DFT results

compound, theory, remark, shortest adatom–Au bond length at the global-minimum site [Å], "adsorption height at the most stable site, measured from the clean surface's topmost atom [Å]", Bader charge at the preferred adsorption site [e], magnitude of the Hirshfeld atomic spin population N↑ − N↓ of the adatom at the minimum-energy site [Bohr magnetons]
a single Ta adatom on Au(111) under 1.5% of biaxial compression, r2SCAN+rVV10, "the adatom is metastable, as it's lower once it enters or rearranges the surface", 2.50, 1.68, 1.28, 1.17